Simulation summary

| Compound | Functional | Remark | Nearest-neighbor Ti distance at the lowest-energy site [Å] | Perpendicular height over the clean surface's highest atom, in the most favorable site [Å] | Adatom local spin magnetic moment, magnitude, by Hirshfeld analysis at the energetically most favorable site [Bohr magnetons] |
|---|---|---|---|---|---|
| isolated Mg adatom on the clean, Ti-terminated TiN(111) surface | rev-vdW-DF2 | - | 2.85 | 2.28 | 0.00 |
| lone Al ad-atom on Ti(0001) | DFT (PBEsol) | the program warned about an electronic state | 2.59 | 1.96 | 0.01 |